Crystal; Space group; Functional; Remark; Result
IrSc₂O₅; C2/c, #15; HSE; -; "largest atomic moment 0.49 μB; magnetisation 0.00 T; lead of parallel spins over the best other order -25 meV per magnetic atom"
MnCo2CuInSi; P4/nmm; r²SCAN; the magnetic order is undecided; "largest atomic moment 3.67 μB; magnetisation 0.89 T; size of the spin polarisation at Fermi level 16 %; lead of parallel spins over the best other order 0.0 meV per magnetic atom"
Ta₂IrO₇; P4/mbm, #127; r2SCAN+rVV10; -; "largest atomic moment 0.20 μB; magnetisation 0.04 T; size of the spin polarisation at Fermi level 38 %; lead of parallel spins over the best other order 16 meV per magnetic atom"
Mo₂Fe₃CsO₁₁; P321, #150; r2SCAN+U; -; "largest atomic moment 3.85 μB; magnetisation 0.00 T; lead of parallel spins over the best other order -188 meV per magnetic atom"
Be₄MoTi; P6₃/mmc, #194; GGA-PBEsol; the magnetic order is undecided; "largest atomic moment 0.21 μB; magnetisation 0.07 T; size of the spin polarisation at Fermi level 7 %; lead of parallel spins over the best other order 1 meV per magnetic atom"
Y2MgRuO6; P21/c; r²SCAN; -; "largest atomic moment 1.13 μB; magnetisation 0.00 T; lead of parallel spins over the best other order -3.7 meV per magnetic atom"
MnYLaBaO₆; Cmcm, #63; r2SCAN+U; -; "largest atomic moment 2.53 μB; magnetisation 0.00 T; lead of parallel spins over the best other order -62.6 meV per magnetic atom"
Fe₄SI₆; C2, #5; r2SCAN+U+rVV10; -; "largest atomic moment 3.49 μB; magnetisation 0.00 T; lead of parallel spins over the best other order -39 meV per magnetic atom"
MoSbO₄; P-42₁m, #113; r2SCAN+U; -; "largest atomic moment 1.70 μB; magnetisation 0.00 T; lead of parallel spins over the best other order -47 meV per magnetic atom"
Sc₂CoSrS₆; Cm, #8; r²SCAN; the magnetic order is undecided; "largest atomic moment 1.15 μB; magnetisation 0.03 T; size of the spin polarisation at Fermi level 100 %; lead of parallel spins over the best other order 0.0 meV per magnetic atom"
WTiF₆; P-1, #2; r²SCAN; the magnetic order is undecided; "largest atomic moment 1.41 μB; magnetisation 0.42 T; lead of parallel spins over the best other order 0.0 meV per magnetic atom"
RuCrTe₃; Pm, #6; r2SCAN+rVV10; the magnetic order is undecided; "largest atomic moment 3.66 μB; magnetisation 0.35 T; size of the spin polarisation at Fermi level 60 %; lead of parallel spins over the best other order 1 meV per magnetic atom"